Calculated properties

CoOsBe in Imma was studied in r²SCAN, where its density equals 13.89 g/cm³, its cohesive energy equals 5.64 eV/atom and its states at Fermi level equals 0.62 per eV per atom.
Within PBE against the same mixture, V2B2C in R-3m (compare: mixture) is found to have an energy in PBE above the mixture of its competing phases of 99 meV per atom.
Within PBE, MnF₄ in I4₁md, tetragonal is found to have a largest atomic moment of 2.25 μB, a magnetisation of 0.57 T and a lead of parallel spins over the best other order of 1 meV per magnetic atom.
NeFeF₃ in Pm-3m, cubic was studied in r2SCAN+U, where its volume equals 11.7 Å³/atom.
Ca₂VTcO₆ in P2₁/c, monoclinic was studied in r2SCAN+U, where its volume equals 11.2 Å³/atom.
Fe₅Te₂O₁₂ in P-1, triclinic was studied in r2SCAN+U, where its density equals 5.75 g/cm³.
Within r2SCAN+rVV10, M'-GdTaO₄ is found to have a bulk modulus of 165 GPa.
Within r²SCAN, NiGa₅ in I4/mcm, tetragonal is found to have a bulk modulus of 91 GPa.
LiRhTiO4 in Imma was studied in r²SCAN, where its formation energy equals -2.28 eV/atom.
YSiTe3 in P21/c was studied in r2SCAN+rVV10, where its magnetic moment equals 0.00 μB/atom.
Within PBE, Ta3Ni in Pm-3n is found to have a formation energy of -0.09 eV/atom.
Within HSE06, Cs2RbTaS4 in Pnma is found to have a formation energy of -1.42 eV/atom.